Calculated properties

ScGa2AlO6 [#146] / PBE / CBM effective mass 0.34 mₑ
TiSiO4 [Cmmm] / revPBE / CBM effective mass 0.83 mₑ
MgHgBr4 [P-4m2] / LDA+SOC / CBM effective mass 0.36 mₑ
HfSiO4 (hafnium orthosilicate) [#119] / PBE (remark: doubtful) / CBM effective mass 1.13 mₑ
ordered Ge0.5Si0.5O2 [#5], +2.4% biaxial strain in the (001) plane / LDA / CBM effective mass 1.06 mₑ
Al4P3N [P-43m] / PBEsol / CBM effective mass 0.21 mₑ
willemite-II trisilicon tetranitride [#220] / PBE / CBM effective mass 0.82 mₑ; vs expt.: Si3N4 (amorphous): electron mass = 0.5 m_e (film, approximate value)
PtPdF8 [C2], +1% uniaxial strain along [100] / PBEsol (remark: doubtful: the k-points may have missed a band edge, or a crossing of bands) / CBM effective mass 3.52 mₑ
ScAgF4 [#166] / PW91 / CBM effective mass 0.66 mₑ
Al3PAsSb [#44] / PBEsol (remark: doubtful) / CBM effective mass 0.33 mₑ
cubic caesium antimonide, +2.4% uniaxial strain along [110] / PBEsol / CBM effective mass 0.16 mₑ
Al3As2Sb [#44] / LDA / CBM effective mass 0.33 mₑ
Ba2ZrSnO6 [P4/mmm] / PBEsol / CBM effective mass 0.40 mₑ
Li4SrSe2Cl2 [P4/mmm] / r²SCAN / CBM effective mass 0.72 mₑ
ordered Al0.75In0.25P [#215], -0.5% biaxial strain in the (001) plane / GLLB-SC / CBM effective mass 0.37 mₑ
KYTi2O6 [#123] / PBE (remark: doubtful) / CBM effective mass 0.59 mₑ
ordered Sn0.5Si0.5O2 [#216] / r²SCAN / CBM effective mass 0.49 mₑ
Cs3AgO [#194] / mBJ / CBM effective mass 0.62 mₑ
ordered Mg0.25Zn0.75S0.25Se0.75 [#6], +1% biaxial strain in the (001) plane / r²SCAN / CBM effective mass 0.16 mₑ
NaSr3BiO6 [#167] / WC / CBM effective mass 0.43 mₑ
RbInS2 [I-42d], at 3 GPa / PBEsol / CBM effective mass 0.29 mₑ
ordered W0.5Mo0.5S1.75Se0.25 [#156] / GFN1-xTB (tight binding) (remark: doubtful: it relaxed to a cell whose proportions differ from the given one's by over 8%) / CBM effective mass 0.85 mₑ
ordered YSc0.5In0.5N2 [#160], +2.4% biaxial strain in the (11-20) plane / PBEsol / CBM effective mass 0.34 mₑ
PbSnCSe [#160] / LDA / CBM effective mass 0.32 mₑ
Ca2BiTaO6 [I4/m] / PBE / CBM effective mass 0.66 mₑ
YAlO3 (yttrium monoaluminate) [#155] / vdW-DF-cx / CBM effective mass 0.47 mₑ
ordered W0.5Mo0.5O3 [#103], -0.75% biaxial strain in the (001) plane / PBEsol (remark: doubtful) / CBM effective mass 0.25 mₑ
ordered Hf0.5Ti0.5GeO4 [#71] / r²SCAN / CBM effective mass 0.56 mₑ
BaAlBO3F2 [#190], -1.5% biaxial strain in the (0001) plane, other dimensions held / PBEsol / CBM effective mass 0.45 mₑ
ordered Ga0.5Al0.5P [#8] / PBE / CBM effective mass 0.22 mₑ
orthorhombic CsPbBr3 [Pnma] / LAK / CBM effective mass 0.74 mₑ
ordered WS0.5Se1.5, 2D form, +0.8% uniaxial strain in its plane, at right angles to a shortest lattice vector / PBEsol / CBM effective mass 0.41 mₑ